ZrV2Mo (Immm) was studied in r2SCAN, where its interband ε2 (3 eV) equals 21 and its interband ε2 (5 eV) equals 11.
Sc4Ga5Si2 (P2/m) was studied in r2SCAN, where its interband ε2 (0.5 eV) equals 71, its interband ε2 (0.75 eV) equals 45, its interband ε2 (1 eV) equals 37, its interband ε2 (1.25 eV) equals 26, its interband ε2 (1.5 eV) equals 22 and its interband ε2 (2 eV) equals 21.
Within r2SCAN, NdRuAsO (P4/nmm) is found to have an interband ε2 (0.5 eV) of 2.0, an interband ε2 (0.75 eV) of 4.5, an interband ε2 (1 eV) of 4.4, an interband ε2 (1.25 eV) of 4.6, an interband ε2 (1.5 eV) of 4.1 and an interband ε2 (2 eV) of 16.
Within r2SCAN+rVV10, Ba3BiO (Pm-3m) is found to have an interband ε2 (0.5 eV) of 18, an interband ε2 (0.75 eV) of 14, an interband ε2 (1 eV) of 8.9, an interband ε2 (1.25 eV) of 3.8, an interband ε2 (1.5 eV) of 1.2 and an interband ε2 (2 eV) of 1.2.
Within r2SCAN+rVV10, Ba2RhN (P4/mmm) is found to have an interband ε2 (0.5 eV) of 18, an interband ε2 (0.75 eV) of 15, an interband ε2 (1 eV) of 6.4, an interband ε2 (1.25 eV) of 7.4, an interband ε2 (1.5 eV) of 13 and an interband ε2 (2 eV) of 13.
V2MoRh9 (R3m) was studied in r2SCAN, where its interband ε2 (3 eV) equals 27 and its interband ε2 (5 eV) equals 6.9.
TiRhP (P-62m) was studied in r2SCAN, where its interband ε2 (3 eV) equals 16 and its interband ε2 (5 eV) equals 7.8.
Within r2SCAN, Ti3NiIr2In2Ga (Amm2) is found to have an interband ε2 (3 eV) of 20 and an interband ε2 (5 eV) of 10.
Within r2SCAN+rVV10, InTa3Se6 (P63/mcm) is found to have an interband ε2 (0.5 eV) of 5.6, an interband ε2 (0.75 eV) of 1.3, an interband ε2 (1 eV) of 0.64, an interband ε2 (1.25 eV) of 0.44, an interband ε2 (1.5 eV) of 0.40 and an interband ε2 (2 eV) of 3.6.
Within r2SCAN, LaRh2In (P63/mmc) is found to have an interband ε2 (0.5 eV) of 85, an interband ε2 (0.75 eV) of 39, an interband ε2 (1 eV) of 30, an interband ε2 (1.25 eV) of 35, an interband ε2 (1.5 eV) of 28 and an interband ε2 (2 eV) of 22.
Y2NiZn16 (R3m) was studied in r2SCAN, where its interband ε2 (0.5 eV) equals 128, its interband ε2 (0.75 eV) equals 64, its interband ε2 (1 eV) equals 40, its interband ε2 (1.25 eV) equals 29, its interband ε2 (1.5 eV) equals 26 and its interband ε2 (2 eV) equals 20.
Within r2SCAN, Sc2BiSe (R-3m) is found to have an interband ε2 (3 eV) of 11 and an interband ε2 (5 eV) of 8.9.
Within r2SCAN, Ti5TaNb2 (Cm) is found to have an interband ε2 (0.5 eV) of 107, an interband ε2 (0.75 eV) of 70, an interband ε2 (1 eV) of 50, an interband ε2 (1.25 eV) of 32, an interband ε2 (1.5 eV) of 23 and an interband ε2 (2 eV) of 19.
Within r2SCAN, MgPtAg (C2/m) is found to have an interband ε2 (0.5 eV) of 34, an interband ε2 (0.75 eV) of 29, an interband ε2 (1 eV) of 28, an interband ε2 (1.25 eV) of 21, an interband ε2 (1.5 eV) of 16 and an interband ε2 (2 eV) of 14.
Na2B29 (Imm2) was studied in r2SCAN, where its interband ε2 (3 eV) equals 4.3 and its interband ε2 (5 eV) equals 6.1.
Within r2SCAN, TiNbGa6 (P4/mmm) is found to have an interband ε2 (3 eV) of 35 and an interband ε2 (5 eV) of 17.